SevenNet-l3i5 (machine-learned potential) predicts that SnZrO4 (Cmmm, no. 65) has a ΔHf of -2.46 eV per atom.
r²SCAN+D3(BJ) gives ZrHfS3Se (Pm, no. 6) (+2% strain along the [001] axis, no transverse cell relaxation) a strain-induced change in total energy of 3.940 meV/atom and a uniaxial stress (+ tensile, − compressive) of 2.664 GPa.
LDA+U gives Fe2CaS4 (I4/m, no. 87) a total magnetic moment per atom of 0.00 Bohr magnetons per atom.
DFT-r2SCAN gives Pd2ScMg2 (C2/m, no. 12) a frequency of the lowest Γ-point optical mode (negative values denote imaginary frequencies) of 83.76 cm⁻¹.
PET-MAD-S 1.6 (machine-learned potential) predicts that AgAu4Sr (F-43m, no. 216) has a speed of sound (longitudinal, polycrystalline) of 3.115 km/s, a transverse sound velocity vt of the polycrystalline aggregate of 1.349 km/s and an elastic Debye temperature θD of 164.9 K.
SCAN+rVV10 predicts that Li2MgHgF6 (R3) has a ΔHf of -2.91 eV per atom.
DFT-r2SCAN predicts that GaPdRhMg (F-43m, no. 216) has a volume per atom of 14.3 Å³/atom.
DFT-r2SCAN gives AlGa3Ca (I4mm, no. 107) (external pressure of 8 GPa) a unit-cell edge length a of 4.179 angstrom, a unit-cell edge length c of 10.41 angstrom, a mass density of 5.046 g/cm^3, an avg. NN distance rNN of 2.594 angstrom, a shortest Ga nearest-neighbour distance of 2.389 angstrom and a largest Ga–ligand distance in the first coordination shell of 2.524 angstrom.